First-principles data

A (001)-oriented surface of ScGeTe₃ (P2₁/m, #11) was studied in r2SCAN+rVV10, where its work function φ equals 5.49 eV.